Calculated properties

Within DFT-PBEsol, Mg4LaCa [#71] is found to have a minimum optical phonon frequency ω_min at the Γ point (imaginary modes negative) of 55.15 cm-1.
Within hybrid DFT (HSE06), MoW2Al3 [#10] is found to have a calculated band-gap energy of 0.00 eV.
Zn2Mg2S3Te [#156] was studied in evGW0@r2SCAN, where its calculated band-gap energy equals 1.86 eV.
Within rev-vdW-DF2, Sn2Ge2SSe3 [#6] is found to have a hole conductivity effective mass (directional harmonic mean) of 0.403 mₑ, a polycrystalline shear modulus in the Voigt-Reuss-Hill approximation of 16.96 GPa, a Young's modulus E in the Hill approximation of 42.45 GPa and a Poisson's ratio (Voigt–Reuss–Hill average) of 0.252.
ScInW2O8 [P-3m1] was studied in evGW0@r2SCAN, where its calculated direct band gap equals 7.142 eV.
Within DFT-PBEsol, SnCdK2S4 [#121] (under 4.5 GPa) is found to have a cell volume per atom of 21.8 A^3/atom.
MoZrTa2P4 [#156] was studied in DFT (r2SCAN) (remark: doubtful), where its phonon resistivity ρph perpendicular to c at T = 300 K equals 42.51 uOhm cm, its phonon-limited electrical resistivity ρc at 300 K equals 136.3 uOhm cm, its e-ph coupling constant equals 0.203 and its electronic MFP λe (T = 300 K) equals 8.073 nm.
Al3CuNi2Y3 [#189] was studied in DFT (r2SCAN), where its a-axis length equals 7.026 Å, its c-axis length equals 3.855 Å, its density equals 5.326 g/cm^3 and its avg. NN distance rNN equals 2.695 Å.